With DD-PBE0 on HSE06 geometries, we obtain for Mg on Hf's site next to interstitial Cu in monoclinic HfO2 (P21/c) (charge 0, spin 1/2, about C1 symmetry, nucleus: Cu with 4 O at 1.90 to 1.95 Å, 1 Mg at 2.46 Å and 1 Hf at 2.65 Å, part of the defect and with the most spin) (remark: transition-metal guests' couplings missed their lab check; much of the isotropic part may be the PAW potential's error; the orbital term is left out, and may be large) an isotropic ⁶³Cu hyperfine coupling a of -339 MHz.